Calculated properties

Mg-terminated KMgF3(001) (cubic perovskite structure)–In(101) interface by r²SCAN+rVV10 (remark: this method failed a lab check: a work of adhesion's change between two substrates) => interface separation energy 0.350 J m-2, effective work of adhesion min(W_sep, 2γ_metal) 0.346 J m-2, wetting angle 109 °
hexagonal WC(11-20) covered by hexagonal WN(0001), coincidence cell 3 by r²SCAN+rVV10 => work of separation per unit area 7.30 J m-2, shortest interatomic distance across the interface 2.13 Å, work function difference (WN minus WC) 0.467 eV
tetragonal BAsO4(100) covered by cubic CuCl(110) by r²SCAN+rVV10 => work of separation per unit area 0.172 J m-2, shortest interatomic distance across the interface 2.02 Å, interface dipole (ID) 0.0465 eV
cubic MgO(100) covered by monoclinic HfSe3(001) by r²SCAN+rVV10 => work of separation per unit area 0.338 J m-2, shortest interatomic distance across the interface 3.24 Å, interface dipole (ID) -0.0164 eV